- Ta3W2Os [P-3m1, trigonal], spin-orbit: if heavy: the Boltzmann equation for a metal (r2SCAN, scaled by Ziman's formula, with PBEsol's spin-orbit correction) r2SCAN Ziman electron-phonon resistivity at 77 K, SOC-corrected where applicable 1.18 μΩ cm
- YHf2N3 [P-3m1, trigonal]: the Boltzmann equation for a metal (r2SCAN, scaled by Ziman's formula, with PBEsol's spin-orbit correction) r2SCAN Ziman electron-phonon resistivity at 77 K, SOC-corrected where applicable 1.61 μΩ cm
- Sc6Sb5Te [C2/m, monoclinic]: the Boltzmann equation for a metal (r2SCAN, scaled by Ziman's formula, with PBEsol's spin-orbit correction) r2SCAN Ziman electron-phonon resistivity at 77 K, SOC-corrected where applicable 2.56 μΩ cm
- V4W3Al [Pmmm, orthorhombic]: the Boltzmann equation for a metal (r2SCAN, scaled by Ziman's formula, with PBEsol's spin-orbit correction) r2SCAN Ziman electron-phonon resistivity at 77 K, SOC-corrected where applicable 3.54 μΩ cm
- ScHf3N4 [Pm-3m]: the Boltzmann equation for a metal (r2SCAN, scaled by Ziman's formula, with PBEsol's spin-orbit correction) r2SCAN Ziman electron-phonon resistivity at 77 K, SOC-corrected where applicable 1.40 μΩ cm
- RuAuBe2 [Fm-3m, cubic]: the Boltzmann equation for a metal (r2SCAN, scaled by Ziman's formula, with PBEsol's spin-orbit correction) r2SCAN Ziman electron-phonon resistivity at 77 K, SOC-corrected where applicable 0.44 μΩ cm
- ScTeS [Cmcm, orthorhombic]: the Boltzmann equation for a metal (r2SCAN, scaled by Ziman's formula, with PBEsol's spin-orbit correction) r2SCAN Ziman electron-phonon resistivity at 77 K, SOC-corrected where applicable 5.76 μΩ cm
- AcRh6Sn4 [P-6m2, hexagonal]: the Boltzmann equation for a metal (r2SCAN, scaled by Ziman's formula, with PBEsol's spin-orbit correction) r2SCAN Ziman electron-phonon resistivity at 77 K, SOC-corrected where applicable 4.89 μΩ cm
- Ta3B2 [P4/mbm, tetragonal]: the Boltzmann equation for a metal (r2SCAN, scaled by Ziman's formula, with PBEsol's spin-orbit correction) r2SCAN Ziman electron-phonon resistivity at 77 K, SOC-corrected where applicable 1.04 μΩ cm
- Ag3Au4 [Immm, orthorhombic]: the Boltzmann equation for a metal (r2SCAN, scaled by Ziman's formula, with PBEsol's spin-orbit correction) r2SCAN Ziman electron-phonon resistivity at 77 K, SOC-corrected where applicable 0.78 μΩ cm
- Sc2TaB6 [P6/mmm, hexagonal]: the Boltzmann equation for a metal (r2SCAN, scaled by Ziman's formula, with PBEsol's spin-orbit correction) r2SCAN Ziman electron-phonon resistivity at 77 K, SOC-corrected where applicable 0.55 μΩ cm
- HfTa5Nb6 [Immm]: the Boltzmann equation for a metal (r2SCAN, scaled by Ziman's formula, with PBEsol's spin-orbit correction) r2SCAN Ziman electron-phonon resistivity at 77 K, SOC-corrected where applicable 7.47 μΩ cm
- Hf2ZnC [Cmcm, orthorhombic]: the Boltzmann equation for a metal (r2SCAN, scaled by Ziman's formula, with PBEsol's spin-orbit correction) r2SCAN Ziman electron-phonon resistivity at 77 K, SOC-corrected where applicable 5.23 μΩ cm
- PaSc3Pd12 [P4/mmm, tetragonal]: the Boltzmann equation for a metal (r2SCAN, scaled by Ziman's formula, with PBEsol's spin-orbit correction) r2SCAN Ziman electron-phonon resistivity at 77 K, SOC-corrected where applicable 1.86 μΩ cm
- B2 TaMo: the Boltzmann equation for a metal (r2SCAN, scaled by Ziman's formula, with PBEsol's spin-orbit correction) r2SCAN Ziman electron-phonon resistivity at 77 K, SOC-corrected where applicable 0.61 μΩ cm
- Th2Ge3Sb [Amm2, orthorhombic], spin-orbit: if heavy: the Boltzmann equation for a metal (r2SCAN, scaled by Ziman's formula, with PBEsol's spin-orbit correction) r2SCAN Ziman electron-phonon resistivity at 77 K, SOC-corrected where applicable 5.78 μΩ cm
- Sc5TeS5 [C2/m, monoclinic]: the Boltzmann equation for a metal (r2SCAN, scaled by Ziman's formula, with PBEsol's spin-orbit correction) r2SCAN Ziman electron-phonon resistivity at 77 K, SOC-corrected where applicable 7.56 μΩ cm
- HfZrTi2P2 [I4mm, tetragonal]: the Boltzmann equation for a metal (r2SCAN, scaled by Ziman's formula, with PBEsol's spin-orbit correction) r2SCAN Ziman electron-phonon resistivity at 77 K, SOC-corrected where applicable 1.87 μΩ cm
- TiTaN [P4/nmm], spin-orbit: if heavy: the Boltzmann equation for a metal (r2SCAN, scaled by Ziman's formula, with PBEsol's spin-orbit correction) r2SCAN Ziman electron-phonon resistivity at 77 K, SOC-corrected where applicable 4.77 μΩ cm
- K2PtAg3 [R-3m, rhombohedral]: the Boltzmann equation for a metal (r2SCAN, scaled by Ziman's formula, with PBEsol's spin-orbit correction) r2SCAN Ziman electron-phonon resistivity at 77 K, SOC-corrected where applicable 3.37 μΩ cm
- CaGaSn [P63/mmc, hexagonal]: the Boltzmann equation for a metal (r2SCAN, scaled by Ziman's formula, with PBEsol's spin-orbit correction) r2SCAN Ziman electron-phonon resistivity at 77 K, SOC-corrected where applicable 8.47 μΩ cm
- LaHfRh [I4/mmm, tetragonal], spin-orbit: if heavy: the Boltzmann equation for a metal (r2SCAN, scaled by Ziman's formula, with PBEsol's spin-orbit correction) r2SCAN Ziman electron-phonon resistivity at 77 K, SOC-corrected where applicable 10.92 μΩ cm
- HfZrGe4 [Amm2, orthorhombic]: the Boltzmann equation for a metal (r2SCAN, scaled by Ziman's formula, with PBEsol's spin-orbit correction) r2SCAN Ziman electron-phonon resistivity at 77 K, SOC-corrected where applicable 4.25 μΩ cm
- Hf4ZrC4 [I4/m]: the Boltzmann equation for a metal (r2SCAN, scaled by Ziman's formula, with PBEsol's spin-orbit correction) r2SCAN Ziman electron-phonon resistivity at 77 K, SOC-corrected where applicable 2.19 μΩ cm
- NaZr3Te6 [P-3m1, trigonal]: the Boltzmann equation for a metal (r2SCAN, scaled by Ziman's formula, with PBEsol's spin-orbit correction) r2SCAN Ziman electron-phonon resistivity at 77 K, SOC-corrected where applicable 37.13 μΩ cm
- Hf3Zr9O4 [R32]: the Boltzmann equation for a metal (r2SCAN, scaled by Ziman's formula, with PBEsol's spin-orbit correction) r2SCAN Ziman electron-phonon resistivity at 77 K, SOC-corrected where applicable 16.30 μΩ cm
- Ta6RhAu [Pm-3, cubic]: the Boltzmann equation for a metal (r2SCAN, scaled by Ziman's formula, with PBEsol's spin-orbit correction) r2SCAN Ziman electron-phonon resistivity at 77 K, SOC-corrected where applicable 20.46 μΩ cm
- Mg3TaIr4 [Im-3m, cubic], spin-orbit: if heavy: the Boltzmann equation for a metal (r2SCAN, scaled by Ziman's formula, with PBEsol's spin-orbit correction) r2SCAN Ziman electron-phonon resistivity at 77 K, SOC-corrected where applicable 1.17 μΩ cm
- NiAuBi2 [P-3m1, trigonal]: the Boltzmann equation for a metal (r2SCAN, scaled by Ziman's formula, with PBEsol's spin-orbit correction) r2SCAN Ziman electron-phonon resistivity at 77 K, SOC-corrected where applicable 4.45 μΩ cm
- Ta6C3N [R3]: the Boltzmann equation for a metal (r2SCAN, scaled by Ziman's formula, with PBEsol's spin-orbit correction) r2SCAN Ziman electron-phonon resistivity at 77 K, SOC-corrected where applicable 12.68 μΩ cm
- Y3HfAs4 [Cmmm]: the Boltzmann equation for a metal (r2SCAN, scaled by Ziman's formula, with PBEsol's spin-orbit correction) r2SCAN Ziman electron-phonon resistivity at 77 K, SOC-corrected where applicable 3.06 μΩ cm
- Y2SiTe [R-3m, rhombohedral]: the Boltzmann equation for a metal (r2SCAN, scaled by Ziman's formula, with PBEsol's spin-orbit correction) r2SCAN Ziman electron-phonon resistivity at 77 K, SOC-corrected where applicable 4.23 μΩ cm